Simulation summary

Calculations on AcAgMo2O8 (P-3m1) with r²SCAN shifted to the HSE06 gap yield a photon energy at which the direct absorption coefficient reaches 1 μm⁻¹ of 4.84 eV, a calculated absorption onset relative to the band gap of 0.03 eV, a photon energy at which the direct absorption coefficient reaches 10 μm⁻¹ of 4.87 eV, an α at 589 nm (direct transitions only) of 0.00 per μm and an ideal solar cell efficiency for a 0.5 μm thick absorber with direct absorption only of 0.0 %.